Calculated properties

compound & theory & remark & activation barrier from reactants adsorbed at infinite separation [eV] \\
\hline
cyclo[C(CH$_2$CH$_3$)(O)CCCHCH]_ad + O_ad → cyclo[C(CH$_2$CH$_3$)(O)CCCCH]_ad + OH_ad on the (10-15) surface of Ru & r²SCAN+rVV10//rev-vdW-DF2 & the same calculation in rev-vdW-DF2 missed its lab check & 1.90 \\